Simulation summary

underdense amorphous InGaZnO<sub>4</sub> of density 4.75 g/cm³, Zn atom (bonded to 4 O; 2.99 Å from the defect) at interstitial H (charge +1; as a hydroxyl; nearest metals In at 2.6 Å, In at 2.6 Å, Zn at 2.8 Å, In at 2.8 Å and Zn at 3.0 Å)
functional: LAK on r2SCAN geometries
remark: such values missed their lab check; a learned potential made the glass
⁶⁷Zn quadrupolar coupling constant C_Q: 24.7 MHz

amorphous In-Zn oxide (In:Zn = 1:3), Zn atom (bonded to 4 O; 3.91 Å from the defect) at an O vacancy holding one H (charge -1; as H on metal; the missing O was bonded to 1 In and 3 Zn; nearest metals Zn at 2.0 Å, Zn at 2.1 Å, Zn at 2.4 Å, In at 2.5 Å and Zn at 3.1 Å)
functional: LAK on r2SCAN geometries
remark: such values missed their lab check; a learned potential made the glass; it may ionize in a larger cell; metals trap two of the electrons, and in HSE06 such forms are almost never as stable as charge +1; includes a lasting rearrangement of the glass
⁶⁷Zn quadrupolar coupling constant C_Q: -15.7 MHz

amorphous gallium zinc oxide with an atomic Ga:Zn ratio of 1:5, Zn atom (bonded to 4 O at 1.95 to 2.06 Å), quenched structure 1, no defects
functional: HSE06 on r2SCAN geometries
remark: such values missed their lab check; a learned potential made the glass
⁶⁷Zn quadrupolar coupling constant C_Q: 16.0 MHz

amorphous phase of In-Ga-Zn-O with 1:3:6 cation stoichiometry, Zn atom (bonded to 3 O; to 4 O without the defect; 2.01 Å from the defect) at an O vacancy (charge 0; the missing O was bonded to 1 Ga and 3 Zn; nearest metals Zn at 1.4 Å, Zn at 1.6 Å, Zn at 2.0 Å, Ga at 2.5 Å and Zn at 2.9 Å)
functional: LAK on r2SCAN geometries
remark: such values missed their lab check; a learned potential made the glass
⁶⁷Zn quadrupolar coupling constant C_Q: -10.7 MHz

amorphous In-Zn oxide (In:Zn = 1:1), Zn atom (bonded to 4 O at 1.97 to 2.02 Å), defect-free, quenched sample 2
functional: r2SCAN meta-GGA
remark: such values missed their lab check; a learned potential made the glass; the sign means little, as η is near 1
⁶⁷Zn quadrupolar coupling constant C_Q: 20.0 MHz
EFG asymmetry parameter η: 0.91

amorphous In-Ga-Zn oxide (In:Ga:Zn = 2:1:2), Zn atom (bonded to 4 O; 3.06 Å from the defect) at an O vacancy (charge 0; the missing O was bonded to 2 In and 2 Zn; nearest metals In at 2.0 Å, In at 2.2 Å, Zn at 2.6 Å, Zn at 3.1 Å and In at 3.7 Å)
functional: HSE06 on r2SCAN geometries
remark: such values missed their lab check; a learned potential made the glass; it may ionize in a larger cell
⁶⁷Zn quadrupolar coupling constant C_Q: 26.4 MHz

amorphous In-Ga-Zn oxide (In:Ga:Zn = 1:1:4), Zn atom (bonded to 3 O and 1 H; to 4 O without the defect; 1.72 Å from the defect) at an O vacancy holding one H (charge -1; as H on metal; the missing O was bonded to 1 In and 2 Zn; nearest metals Zn at 1.9 Å, Zn at 1.9 Å, In at 2.5 Å, Zn at 3.0 Å and Ga at 3.1 Å)
functional: r2SCAN meta-GGA
remark: such values missed their lab check; a learned potential made the glass; metals trap two of the electrons, and in HSE06 such forms are almost never as stable as charge +1; includes a lasting rearrangement of the glass; the sign means little, as η is near 1
⁶⁷Zn quadrupolar coupling constant C_Q: 14.8 MHz
EFG asymmetry parameter η: 0.96

amorphous phase of In-Ga-Zn-O with 1:1:2 cation stoichiometry, Zn atom (bonded to 4 O at 1.93 to 2.11 Å) (the higher in coupling of 2 such), quenched structure 4, no defects
functional: HSE06 on r2SCAN geometries
remark: such values missed their lab check; a learned potential made the glass; the sign means little, as η is near 1
⁶⁷Zn quadrupolar coupling constant C_Q: 18.8 MHz